Calculated properties

Interstitial Co in zinc-blende ZnS (space group F-43m) was studied in DD-RSH-CAM (remark: a lower state may be missing; less sure for a partly filled d or f shell; this method missed its lab check), where its E(2+/+) - E_VBM equals 2.11 eV and its E_CBM - E(2+/+) equals 1.99 eV.
Within r2SCAN+rVV10, In adatom on freestanding monolayer 1T-ZrS₂ (remark: such values missed their lab check) is found to have an E(2+/+) - E_VBM of -0.44 eV, an E_CBM - E(2+/+) of 1.97 eV and a (+2/+1) charge transition level relative to the vacuum level of -7.24 eV.
Within HSE06 hybrid DFT, F on O's site next to Hf on Al's site in θ-Al2O3 (space group C2/m) (in its lowest form at each charge) (remark: not checked against measurements) is found to have an E(0/-) - E_VBM of 5.35 eV, a pressure coefficient of ε(0/-1) − EV of 11 meV/GPa and a pressure dependence of the (0/-1) level depth below EC, d(EC − ET)/dP of 35 meV/GPa.
Within G0W0@r2SCAN + r2SCAN relaxation energies, a Niᵢ center in monoclinic Al₇BN₈ (space group Cm) (ordered phase of the alloy) (remark: a lower state may be missing; less sure for a partly filled d or f shell; the carriers may be the host's own; a charge may not be stable; the host's gap may be too narrow; not converged with the cell's size; not checked against measurements) is found to have an E(0/-) - E_VBM of 5.30 eV.
Within DD-r2SCAN, a Cu_Y center in bixbyite Y₂O₃ (on Y bonded to 6 O at 2.28 Å on average, magnetization 1 μB per cell at charge +1 and 2 μB per cell at charge 0, not the lowest-energy form at charge 0) is found to have an E(+/0) - E_VBM of 1.43 eV and an E_CBM - E(+/0) of 5.39 eV.
Within DD-RSH-CAM, a Wᵢ center in normal spinel MgAl₂O₄ (remark: a lower state may be missing; the guest may have taken a host atom's site; spin-orbit coupling matters here, and is left out; less sure for a partly filled d or f shell; an unsure finite-size correction; the host's gap may be too wide; this method missed its lab check) is found to have an E(6+/5+) - E_VBM of 2.07 eV and an E_CBM - E(6+/5+) of 7.16 eV.
The Oᵢ–S_Si pair in Si (N↑ − N↓ equivalent to 0 μB at q = +2 and 1 μB at q = +1) was studied in DD-r2SCAN, where its E(2+/+) - E_VBM equals 0.38 eV and its E_CBM - E(2+/+) equals 0.76 eV.
Within r2SCAN+rVV10 with HSE06 band edges, a Pd_Mo center in 2H-MoTe₂ (remark: not converged with the cell's size; less sure for a partly filled d or f shell; a charge may not be stable) is found to have an E(2+/+) - E_VBM of 0.22 eV and an E_CBM - E(2+/+) of 0.97 eV.
The N_O–N_O pair in hafnium zirconium oxide (HfZrO₄) (space group Pc) (chemically ordered alloy, most stable configuration at every charge state) was studied in HSE06 hybrid DFT (remark: the spin is unsure; its two charges lie on unlike sites or axes; not checked against measurements), where its E(3+/2+) - E_VBM equals 1.98 eV, its pressure coefficient of ε(+3/+2) − EV equals -28 meV/GPa and its pressure dependence of the (+3/+2) level depth below EC, d(EC − ET)/dP equals 39 meV/GPa.
Within DD-RSH-CAM, an Ag_Li center in ferroelectric LiTaO₃ (remark: less sure for a partly filled d or f shell; a charge may not be stable) is found to have an E(2+/+) - E_VBM of 2.10 eV, an E_CBM - E(2+/+) of 4.45 eV, an E(+/0) - E_VBM of 2.25 eV and an E_CBM - E(+/0) of 4.29 eV.
an added W atom in a-GeSe (ensemble mean over amorphous models, lowest-energy site in each) was studied in PBEsol on r2SCAN geometries (remark: not checked against measurements; a learned potential made the glass; inside a band), where its E(6+/4+) - E_VBM equals -0.31 eV and its E(4+/3+) - E_VBM equals -0.16 eV.
Within DD-r2SCAN, a Ru_Ga center in gallium phosphide (GaP) (ground-state configuration in each charge state) (remark: not checked against measurements) is found to have an E(+/0) - E_VBM of 0.90 eV, a pressure coefficient of ε(+1/0) − EV of -5 meV/GPa and a pressure dependence of the (+1/0) level depth below EC, d(EC − ET)/dP of -13 meV/GPa.
Within HSE06 hybrid DFT, the P_Si–Mg_Si pair in 4H-SiC (ground-state configuration in each charge state) (remark: not checked against measurements) is found to have an E(0/-) - E_VBM of 0.84 eV, a pressure coefficient of ε(0/-1) − EV of 1 meV/GPa and a pressure dependence of the (0/-1) level depth below EC, d(EC − ET)/dP of 1 meV/GPa.
A La_Pb center in rock-salt PbS was studied in HSE06 + a hydrogenic model with r2SCAN's band mass (remark: spin-orbit coupling matters here, and is left out; less sure for a partly filled d or f shell; this method missed its lab check), where its E(+/0) - E_VBM equals 0.80 eV and its E_CBM - E(+/0) equals 0.00 eV.
Within HSE06 hybrid DFT, the V_Zn–Sn_In pair in monoclinic indium gallium zinc oxide (InGaZnO₄) (space group P2/m) (cation-ordered structure, In site coordinated by 6 O, average distance 2.19 Å, total magnetic moment 1 μB for q = 0 and 0 μB for q = -1) (remark: one charge is never the lowest (negative U)) is found to have an E(0/-) - E_VBM of 0.85 eV and an E_CBM - E(0/-) of 2.17 eV.
Within HISS, an Ir_Si center in zinc-blende SiGe (chemically ordered alloy, total spin moment of 1 μ_B in the 0 charge state and 0 μ_B in the -1 charge state) (remark: the same atoms are lower as another defect; the spin is unsure; this method missed its lab check) is found to have an E(0/-) - E_VBM of 1.00 eV and an E_CBM - E(0/-) of 0.35 eV.